Calculated properties

amorphous Ga-Zn-O with Ga:Zn = 5:1, 12 Zn atoms, defect-free, quenched sample 5 / DFT-r2SCAN (remark: not checked against measurements; a learned potential made the glass) / initial-state ΔBE(Zn 1s), avg. of the 10 atoms bonded to 4 O vs. avg. of all Zn: -0.02 eV